formula & symmetry & system & functional & remark & result \\
\hline
orthorhombic TiNb$_{2}$Ru$_{6}$Al$_{3}$ (001) & Immm, No. 71 & 19.4 Å film & HSE12s & doubtful: it includes the strain energy of another functional's geometry & surface energy 2.91 J/m2 \\
orthorhombic YRhGa (010) & Pnma, No. 62 & 8.5 Å film & DFT (r2SCAN) & - & density of states within about 0.2 eV of the Fermi level 0.672 states/eV per atom \\
tetragonal Au$_{2}$AgCuIn$_{2}$ & P-4m2, No. 115 & $\mathrm{Au_{Ag}}^{×}$ defect, 24-atom cell, from the pure elements & DFT-PBEsol & - & formation energy -0.18 eV \\
rhombohedral In$_{3}$Se & R-3m, No. 166 & - & DFT (r2SCAN) & - & volume 26.8 Å³/atom \\